First-principles data

DFT (r2SCAN) run on nitrogen substituting for oxygen in amorphous InGaZnO4, O site with Zn–O = 1.96 Å and In–O = 2.03, 2.08 Å before defect formation, EF = E_CBM, chemical potentials from ½N2 and ½O2 (remark: a learned potential made the glass; not checked against measurements, and a related check on crystals missed; one site in one model; the holes would rather be in the valence band) finished: charged-state formation energy (q = +1) = 5.63 eV
LAK on r2SCAN geometries run on amorphous GaZnO_x (Ga/Zn = 1/1), O atom (neighbours Ga at 1.84 Å (which has 3 O), Ga at 1.98 Å (5 O), Zn at 1.98 Å (4 O); 2.78 Å from the defect) at an O vacancy holding one H (charge 0; as H on metal; the missing O was bonded to 2 Ga and 1 Zn; nearest metals Ga at 1.6 Å, Ga at 2.0 Å, Zn at 2.2 Å, Ga at 3.3 Å and Ga at 3.5 Å) (remark: a learned potential made the glass; it may ionize in a larger cell; this form is never the stable one in HSE06) finished: local s spin magnetization inside the PAW sphere = 0.009 electrons, p spin population ρp inside the atom's PAW sphere = 0.065 electrons